A surface Ta atom (bonded to 5 N, and to F of the adsorbate; 0.7 Å below the adsorbate-free surface's top heavy atom) beside intact adsorbed CHF3 on clean c-TaN(100) with a distorted structure (surface coverage 0.65 nm⁻²) was studied in PBEsol ΔSCF on r²SCAN+rVV10 geometries (remark: its lab check passed, but had no case like this; the thin slab distorts; the surface is metastable, as it has a lower form; the slab is probably too thin, so it may be 0.4 eV off; its calibration, in a metal, may not carry over), where its E_B(Ta 4f7/2) (E_F = 0, calibrated to one experimental line) equals 23.76 eV.